{"formula": "isolated C adatom on Ir(111)", "xc": "transition-state theory on r2SCAN+rVV10", "remark": "this method missed its lab check on barriers", "adatom hop rate per path along the easy diffusion direction at 25 °C [s⁻¹]": 2.8, "adatom hop rate per path along the easy diffusion direction at 100 °C [s⁻¹]": 950, "adatom hop rate per path along the easy diffusion direction at 250 °C [s⁻¹]": 750000, "adatom hop rate per path along the easy diffusion direction at 400 °C [s⁻¹]": 3e+07}
{"formula": "a single Ru adatom on Cu(100) with Ag in a quarter of its top layer", "xc": "transition-state theory on PBEsol with r2SCAN+rVV10's prefactor", "remark": "not checked against measurements; the adatom is metastable, as it's lower once it enters or rearranges the surface; the added element's arrangement is assumed", "adatom hop rate per path along the easy diffusion direction at 25 °C [s⁻¹]": 0.17, "adatom hop rate per path along the easy diffusion direction at 100 °C [s⁻¹]": 84, "adatom hop rate per path along the easy diffusion direction at 250 °C [s⁻¹]": 99000, "adatom hop rate per path along the easy diffusion direction at 400 °C [s⁻¹]": 5e+06}
{"formula": "a single Cu adatom on Si(111), with one F on each top Si atom", "xc": "transition-state theory on r2SCAN+rVV10", "remark": "this method missed its lab check on barriers; the adatom is metastable, as it's lower once it enters or rearranges the surface; may depend on the cell and k-mesh; an idealized termination; only a scale, as the barrier is under 3 kT", "adatom hop rate per path along the easy diffusion direction at 25 °C [s⁻¹]": 7.8e+11, "adatom hop rate per path along the easy diffusion direction at 100 °C [s⁻¹]": 9.4e+11, "adatom hop rate per path along the easy diffusion direction at 250 °C [s⁻¹]": 1.2e+12, "adatom hop rate per path along the easy diffusion direction at 400 °C [s⁻¹]": 1.3e+12}
{"formula": "single cobalt adatom on a bare AlN(10-10) surface", "xc": "transition-state theory on r2SCAN+rVV10", "remark": "this method missed its lab check on barriers; functionals disagree on its spin", "adatom hop rate per path along the easy diffusion direction at 25 °C [s⁻¹]": 4.4e+06, "adatom hop rate per path along the easy diffusion direction at 100 °C [s⁻¹]": 6.3e+07, "adatom hop rate per path along the easy diffusion direction at 250 °C [s⁻¹]": 1.3e+09, "adatom hop rate per path along the easy diffusion direction at 400 °C [s⁻¹]": 7.1e+09}
{"formula": "lone Mo adatom on 3% biaxially compressed W(110)", "xc": "transition-state theory on PBEsol with r2SCAN+rVV10's prefactor", "remark": "not checked against measurements", "adatom hop rate per path along the easy diffusion direction at 25 °C [s⁻¹]": 0.11, "adatom hop rate per path along the easy diffusion direction at 100 °C [s⁻¹]": 51, "adatom hop rate per path along the easy diffusion direction at 250 °C [s⁻¹]": 56000, "adatom hop rate per path along the easy diffusion direction at 400 °C [s⁻¹]": 2.7e+06}
{"formula": "isolated Ru adatom on Nb(110)", "xc": "transition-state theory on r2SCAN+rVV10", "remark": "this method missed its lab check on barriers", "adatom hop rate per path along the easy diffusion direction at 25 °C [s⁻¹]": 6800, "adatom hop rate per path along the easy diffusion direction at 100 °C [s⁻¹]": 310000, "adatom hop rate per path along the easy diffusion direction at 250 °C [s⁻¹]": 2.5e+07, "adatom hop rate per path along the easy diffusion direction at 400 °C [s⁻¹]": 2.8e+08}
{"formula": "a single Rh adatom on bare GaN(10-10)", "xc": "transition-state theory on HSE06//r2SCAN+rVV10 with r2SCAN+rVV10's prefactor", "remark": "the same calculation in r2SCAN+rVV10 missed its lab check on barriers; only a scale, as the barrier is under 3 kT", "adatom hop rate per path along the easy diffusion direction at 25 °C [s⁻¹]": 9.1e+11, "adatom hop rate per path along the easy diffusion direction at 100 °C [s⁻¹]": 1e+12, "adatom hop rate per path along the easy diffusion direction at 250 °C [s⁻¹]": 1.2e+12, "adatom hop rate per path along the easy diffusion direction at 400 °C [s⁻¹]": 1.3e+12}
{"formula": "single Pt adatom on Pt(110)-(1×2), with missing rows", "xc": "transition-state theory on PBEsol with r2SCAN+rVV10's prefactor", "remark": "the same calculation in r2SCAN+rVV10 missed its lab check on barriers", "adatom hop rate per path along the easy diffusion direction at 25 °C [s⁻¹]": 4.4e-08, "adatom hop rate per path along the easy diffusion direction at 100 °C [s⁻¹]": 0.00042, "adatom hop rate per path along the easy diffusion direction at 250 °C [s⁻¹]": 15, "adatom hop rate per path along the easy diffusion direction at 400 °C [s⁻¹]": 4800}
{"formula": "Cu monomer on Co(0001) with a quarter of the first-layer atoms replaced by Ni", "xc": "transition-state theory on r2SCAN+rVV10 with RPBE's prefactor", "remark": "not checked against measurements; the added element's arrangement is assumed; only a scale, as the barrier is under 3 kT", "adatom hop rate per path along the easy diffusion direction at 25 °C [s⁻¹]": 7.8e+10, "adatom hop rate per path along the easy diffusion direction at 100 °C [s⁻¹]": 1.4e+11, "adatom hop rate per path along the easy diffusion direction at 250 °C [s⁻¹]": 2.8e+11, "adatom hop rate per path along the easy diffusion direction at 400 °C [s⁻¹]": 4.1e+11}
{"formula": "a single Ru adatom on Mo(110) with In in a quarter of its top layer", "xc": "transition-state theory on PBEsol with r2SCAN+rVV10's prefactor", "remark": "not checked against measurements; the added element's arrangement is assumed", "adatom hop rate per path along the easy diffusion direction at 25 °C [s⁻¹]": 5.1e-15, "adatom hop rate per path along the easy diffusion direction at 100 °C [s⁻¹]": 1.1e-09, "adatom hop rate per path along the easy diffusion direction at 250 °C [s⁻¹]": 0.0013, "adatom hop rate per path along the easy diffusion direction at 400 °C [s⁻¹]": 3.0}
{"formula": "isolated O adatom on Pd(111)", "xc": "transition-state theory on r2SCAN+rVV10 with PBEsol's prefactor", "remark": "this method missed its lab check on barriers; the slab's magnetism may be an artefact", "adatom hop rate per path along the easy diffusion direction at 25 °C [s⁻¹]": 6300, "adatom hop rate per path along the easy diffusion direction at 100 °C [s⁻¹]": 430000, "adatom hop rate per path along the easy diffusion direction at 250 °C [s⁻¹]": 5.4e+07, "adatom hop rate per path along the easy diffusion direction at 400 °C [s⁻¹]": 7.9e+08}
{"formula": "one Mo atom adsorbed on two Pt monolayers grown pseudomorphically on Ru(0001)", "xc": "transition-state theory on PBEsol with r2SCAN+rVV10's prefactor", "remark": "not checked against measurements; the adatom is metastable, as it's lower once it enters or rearranges the surface; functionals disagree on its spin; the added element's arrangement is assumed; only a scale, as the barrier is under 3 kT", "adatom hop rate per path along the easy diffusion direction at 400 °C [s⁻¹]": 1.4e+11}